Calculated properties

* Ca2PtZn2 in C2/c, no. 15: DFT (r2SCAN) principal EFG component V_zz at the Ca site 1.00 ×10²¹ V/m², asymmetry parameter of the electric field gradient at Ca 0.70, abs(C_Q) for Ca 0.982 MHz, max. NQR freq. (Ca) 0.200 MHz, principal EFG component V_zz at the Zn site 7.61 ×10²¹ V/m², asymmetry parameter of the electric field gradient at Zn 0.49
* monoclinic Na3YCl6: r²SCAN+rVV10 principal EFG component V_zz at the Y site -1.30 ×10²¹ V/m², asymmetry parameter of the electric field gradient at Y 0.78
* UHSeI in R3m, no. 160: r²SCAN+rVV10 principal EFG component V_zz at the I site 3.00 ×10²¹ V/m², asymmetry parameter of the electric field gradient at I 0.00, abs(C_Q) for I 49.9 MHz, max. NQR freq. (I) 15.0 MHz
* YPd3AuB in P6/mmm, no. 191: DFT (r2SCAN) principal EFG component V_zz at the Pd site -8.06 ×10²¹ V/m², asymmetry parameter of the electric field gradient at Pd 0.78, abs(C_Q) for Pd 129 MHz, max. NQR freq. (Pd) 35.3 MHz, principal EFG component V_zz at the B site -0.47 ×10²¹ V/m², asymmetry parameter of the electric field gradient at B 0.00
* Ca2Ag3Zn4 in Fmmm: DFT (r2SCAN) principal EFG component V_zz at the Ca site 0.72 ×10²¹ V/m², asymmetry parameter of the electric field gradient at Ca 0.16, abs(C_Q) for Ca 0.709 MHz, max. NQR freq. (Ca) 0.152 MHz, principal EFG component V_zz at the Zn site -3.08 ×10²¹ V/m², asymmetry parameter of the electric field gradient at Zn 0.73
* GdCmV2O8 in I-4m2, no. 119: DFT (r2SCAN) principal EFG component V_zz at the Gd site 4.57 ×10²¹ V/m², asymmetry parameter of the electric field gradient at Gd 0.00, abs(C_Q) for Gd 140 MHz, max. NQR freq. (Gd) 70.2 MHz
* Li2PbSnI6 in R3, no. 146: r²SCAN+rVV10 principal EFG component V_zz at the Pb site 1.00 ×10²¹ V/m², asymmetry parameter of the electric field gradient at Pb 0.00, principal EFG component V_zz at the Sn site -0.176 ×10²¹ V/m², asymmetry parameter of the electric field gradient at Sn 0.00
* Sc4Au2O in I4/mmm, no. 139: DFT (r2SCAN) principal EFG component V_zz at the O site 2.41 ×10²¹ V/m², asymmetry parameter of the electric field gradient at O 0.00, abs(C_Q) for O 1.49 MHz, max. NQR freq. (O) 0.447 MHz
* C7H7BrN2S in P-1, no. 2: r²SCAN+rVV10 principal EFG component V_zz at the S site 21.4 ×10²¹ V/m², asymmetry parameter of the electric field gradient at S 0.42, abs(C_Q) for S 35.9 MHz, max. NQR freq. (S) 18.5 MHz, principal EFG component V_zz at the Br site 73.2 ×10²¹ V/m², asymmetry parameter of the electric field gradient at Br 0.08
* C4H16Cl6N2Sn in Pnnm, no. 58: r²SCAN+rVV10 principal EFG component V_zz at the N site 1.45 ×10²¹ V/m², asymmetry parameter of the electric field gradient at N 1, abs(C_Q) for N 0.717 MHz, max. NQR freq. (N) 0.717 MHz, principal EFG component V_zz at the Sn site 0.45 ×10²¹ V/m², asymmetry parameter of the electric field gradient at Sn 0.36
* Rh3SBr7 in P3m1, no. 156: r²SCAN+rVV10 principal EFG component V_zz at the Rh site -0.94 ×10²¹ V/m², asymmetry parameter of the electric field gradient at Rh 0.42, principal EFG component V_zz at the S site -7.62 ×10²¹ V/m², asymmetry parameter of the electric field gradient at S 0.00, abs(C_Q) for S 12.8 MHz, max. NQR freq. (S) 6.39 MHz
* MnZrS3 in P21/m, no. 11: DFT (r2SCAN) principal EFG component V_zz at the Mn site -1.66 ×10²¹ V/m², asymmetry parameter of the electric field gradient at Mn 0.44, abs(C_Q) for Mn 13.3 MHz, max. NQR freq. (Mn) 3.84 MHz, principal EFG component V_zz at the Zr site 5.15 ×10²¹ V/m², asymmetry parameter of the electric field gradient at Zr 0.54
* HoGa2 in P6/mmm, no. 191: DFT (r2SCAN) principal EFG component V_zz at the Ga site 0.60 ×10²¹ V/m², asymmetry parameter of the electric field gradient at Ga 0.00, abs(C_Q) for Ga 2.46 MHz, max. NQR freq. (Ga) 1.23 MHz
* Ba2MgAg3Ga4 in P-4m2, no. 115: DFT (r2SCAN) principal EFG component V_zz at the Ba site 4.01 ×10²¹ V/m², asymmetry parameter of the electric field gradient at Ba 0.21, abs(C_Q) for Ba 22.9 MHz, max. NQR freq. (Ba) 11.5 MHz, principal EFG component V_zz at the Mg site -0.03 ×10²¹ V/m²
* In2SiSe3 in P-1, no. 2: r²SCAN+rVV10 principal EFG component V_zz at the Si site -1.76 ×10²¹ V/m², asymmetry parameter of the electric field gradient at Si 0.89
* Zr2Cu2Ag in P4/mbm, no. 127: DFT (r2SCAN) principal EFG component V_zz at the Zr site -5.94 ×10²¹ V/m², asymmetry parameter of the electric field gradient at Zr 0.51, abs(C_Q) for Zr 25.3 MHz, max. NQR freq. (Zr) 7.25 MHz, principal EFG component V_zz at the Cu site -1.72 ×10²¹ V/m², asymmetry parameter of the electric field gradient at Cu 0.96